crystal  theory  remark  single-path hopping rate in the most favourable direction at 25 °C [s⁻¹]  single-path hopping rate in the most favourable direction at 100 °C [s⁻¹]  single-path hopping rate in the most favourable direction at 250 °C [s⁻¹]  single-path hopping rate in the most favourable direction at 400 °C [s⁻¹]
F adatom on Cu(100)  transition-state theory on r2SCAN+rVV10  this method missed its lab check on barriers; only a scale, as the barrier is under 3 kT  1.1e+12  1.3e+12  1.5e+12  1.7e+12
single molybdenum adatom on Ru(0001) whose surface layer is a quarter Ir  transition-state theory on PBEsol with r2SCAN+rVV10's prefactor  not checked against measurements; the added element's arrangement is assumed  26  4300  1.5e+06  3.8e+07
single Cu adatom on a single pseudomorphic layer of Nb on W(110)  transition-state theory on PBEsol with r2SCAN+rVV10's prefactor  not checked against measurements; the added element's arrangement is assumed  4.1e+07  3.2e+08  3.3e+09  1.2e+10
single W adatom on a single pseudomorphic layer of Nb on Ta(110)  transition-state theory on RPBE with r2SCAN+rVV10's prefactor  not checked against measurements; the added element's arrangement is assumed  880  64000  8.4e+06  1.3e+08
a single Co adatom on Mo(110) with Si in a quarter of its top layer  transition-state theory on r2SCAN+rVV10  not checked against measurements; functionals disagree on its spin; the added element's arrangement is assumed  14  3000  1.3e+06  3.9e+07